When NbTaO5 (P2/m) is calculated with DFT-PBE, the mean nearest-neighbour (NN) distance of niobium for a coordination number of 5 is 1.936 angstrom.